{"compound": "Ru(0001) with 1.0×10¹⁴ F/cm² on its terrace", "system": "etch step *RuO2F + *F → RuO2F2(g) (the Ru is an adatom, and takes F from the terrace), 1.01 nm^2 surface supercell", "method": "rev-vdW-DF2//r2SCAN+rVV10", "remark": "not checked against measurements", "ΔEr for forming the separated products [eV]": 4.88}
{"compound": "BH3* decomposition to BH2* and H* on the (111) face of rhodium carrying 1.3 acetylacetonate groups per square nanometer", "system": "1.57 nm² cell, acac: acetylacetonate", "method": "rev-vdW-DF2", "remark": "not checked against measurements; a bond is so stretched that an adsorbate may be little more than its pieces", "ΔE_rxn (species adsorbed separately) [eV]": -0.14}
{"compound": "the reaction SiCl* → Cl* + Si* on Sc/Si-terminated ScSi(010) (axes c < a < b)", "method": "r2SCAN+rVV10//rev-vdW-DF2", "remark": "not checked against measurements; a bond is so stretched that an adsorbate may be little more than its pieces; the program warned about an electronic state", "ΔE_rxn (species adsorbed separately) [eV]": -1.39}
{"compound": "HCN* → CN* + H* on the Si-terminated C54-TiSi2(111) surface", "method": "optB88-vdW//rev-vdW-DF2", "remark": "not checked against measurements; the surface itself rearranges", "ΔE_rxn (species adsorbed separately) [eV]": 0.64}
{"compound": "the reaction (CH3)3CNH2* → (CH3)3CNH* + H* on Mo(110)", "method": "RPBE//rev-vdW-DF2", "remark": "not checked against measurements", "ΔE_rxn (species adsorbed separately) [eV]": -0.57}
{"compound": "Si(100)-(2×1) slab fully F-capped at the dimers, one F per dimer atom", "system": "etch step (*Si)2(*SiF)GeF + F2(g) → (*Si)2GeF2 + *SiF2 (F2 breaking the Ge-Si dimer bond; Ge in place of the reacting Si atom), 1.18 nm^2 surface supercell", "method": "rev-vdW-DF2//r2SCAN+rVV10", "remark": "not checked against measurements", "E(product) − E(separated reactants) [eV]": -7.18}
{"compound": "clean Cu(111) surface", "system": "reaction [C4H9S]* + Hf(OiPr)4 → OiPr* + [C4H9S]Hf(OiPr)3 (Hf(OiPr)4 = tetraisopropoxohafnium) at a full inhibitor layer of butanethiol (bound by BuSH → C4H9S* + ½ H2; 6.1 per nm²), less one molecule per cell,, simulation cell cross-section 1.48 nm²", "method": "r2SCAN+rVV10", "remark": "not checked against measurements; a surface atom is drawn up, over an unknown barrier; the separated products may be too high", "reaction energy from the separated reactants to the separated products [eV]": 2.46}
{"compound": "reaction Al(CH3CH(CH2)CH3)2(N(CH3)2)* → Al(CH3CH(CH2)CH3)2* + N(CH3)2* on Al-terminated γ-TiAl(110)", "method": "r2SCAN+rVV10//rev-vdW-DF2", "remark": "this method puts whole depositions too far uphill; the slab's lower magnetic state isn't used", "ΔE_rxn (species adsorbed separately) [eV]": 0.02}
{"compound": "OH-terminated amorphous HfO2 (6.7 OH nm⁻²)", "system": "reaction OH* + AcOH → OAc* + H2O (AcOH = acetic acid), simulation cell cross-section 1.19 nm²", "method": "rev-vdW-DF2//r2SCAN+rVV10", "remark": "not checked against measurements; one patch of a glass that a learned potential made", "energy of the adsorbed products relative to the separated reactants [eV]": -0.96, "reaction energy from the separated reactants to the separated products [eV]": -0.55, "E_des of the gaseous product [eV]": 0.41}
{"compound": "a-SiO2 with 1.4 free OH/nm²", "system": "ligand transfer O* + Hhfac → O-H* + hfac*, which hands hfac to a top Si atom (originally bonded to 4 O), 1.45 nm^2 surface supercell", "method": "RPBE//r2SCAN+rVV10", "remark": "not checked against measurements; one patch of a glass that a learned potential made; other bonds change too; the site is in a strained three-membered ring; the surface is metastable, as it has a lower form", "E(product) − E(separated reactants) [eV]": -0.04}
{"compound": "the reaction CH3CHC(O)CHCHCHC* → CH3CHC(O)CCHCHC* + H* on Ir(111)", "method": "RPBE//rev-vdW-DF2", "remark": "not checked against measurements", "ΔE_rxn (species adsorbed separately) [eV]": 0.12}
{"compound": "Al(N(CH3)2)F* → AlF* + N(CH3)2* on the Al-terminated Al3Ti(110) surface", "method": "rev-vdW-DF2", "remark": "this method puts whole depositions too far uphill", "ΔE_rxn (species adsorbed separately) [eV]": 0.42}
{"compound": "the reaction WCp2* + H* → W(Cp)* + CpH* on W(110)", "method": "RPBE//rev-vdW-DF2", "remark": "this method puts whole depositions too far uphill", "ΔE_rxn (species adsorbed separately) [eV]": 0.26}
{"compound": "the reaction CHNH2* → CHNH* + H* on Mo/N-terminated β-Mo2N(001)", "method": "rev-vdW-DF2", "remark": "not checked against measurements", "ΔE_rxn (species adsorbed separately) [eV]": -0.64}
{"compound": "amorphous Si3N4 with 4.3 NH2 and 4.3 NH per nm²", "system": "reaction [C5H7O2]* + MoCl5 → Cl* + [C5H7O2]MoCl4 at a full inhibitor layer of acetylacetone (enol) (bound by Hacac + NH2* → C5H7O2* + NH3; 3.4 per nm²), 1.16 nm² cell", "method": "HSE06-D3(BJ)//r2SCAN+rVV10", "remark": "not checked against measurements; its edge-sharing tetrahedra may be unusually reactive; one patch of a glass that a learned potential made; the slab has a lower form", "energy of the adsorbed products relative to the separated reactants [eV]": -0.23, "reaction energy from the separated reactants to the separated products [eV]": -0.60}
{"compound": "clean TiN(100)", "system": "reaction PhNMe2 → C8H10N* + H* (by C-H scission, on the surface's metal atoms; PhNMe2 = N,N-dimethylaniline), simulation cell cross-section 1.16 nm²", "method": "r2SCAN+rVV10", "remark": "not checked against measurements", "reaction energy to the adsorbed products relative to the separated reactants (annealed surface) [eV]": -0.55}
{"compound": "Ta(NH)Cl3* → TaNCl3* + H* on the N-terminated ε-TaN(10-11) surface", "method": "rev-vdW-DF2", "remark": "this method puts whole depositions too far uphill", "ΔE_rxn (species adsorbed separately) [eV]": -0.98}
{"compound": "Al(CH3CH(CH2)CH3)2F(ad) → Al(CH3CH(CH2)CH3)2(ad) + F(ad) on Al3Ta(110) (Al-terminated)", "method": "RPBE//rev-vdW-DF2", "remark": "this method puts whole depositions too far uphill", "ΔE_rxn (species adsorbed separately) [eV]": 0.65}
{"compound": "amorphous Si44N62H26 (a model of SiN:H at 20 at.% H concentration)", "system": "reaction Si-N + H2S → Si-SH + H-N of one molecule with one Si-N bond, at one 1.79 Å bond picked for a low transition state, for a low product and as typical, with the attacked Si bonded to 1 H and 3 N, and the leaving N to 1 H and 2 Si at angles of 109° and 136° to the bond", "method": "r2SCAN on r2SCAN+rVV10 geometries", "remark": "the same calculation in r2SCAN+rVV10 missed its lab check on reaction energies; the glass is a bond-switching model; includes a lasting rearrangement of the glass", "energy of reaction from the separated gas molecule and glass, negative when energetically favored [eV]": -0.71}
{"compound": "OH-terminated amorphous Al2O3 (7.2 OH nm⁻²)", "system": "reaction [C2H5O]* + Hf(NMe2)4 → NMe2* + [C2H5O]Hf(NMe2)3 (Hf(NMe2)4 = tetrakis(dimethylamido)hafnium) at a full inhibitor layer of ethanol (bound by EtOH + OH* → C2H5O* + H2O; 5.4 per nm²), simulation cell cross-section 1.11 nm²", "method": "HSE06-D3(BJ)//r2SCAN+rVV10", "remark": "not checked against measurements; in the adsorbed product the ligand only bridges to the surface; one patch of a glass that a learned potential made; the slab has a lower form", "energy of the adsorbed products relative to the separated reactants [eV]": 0.03}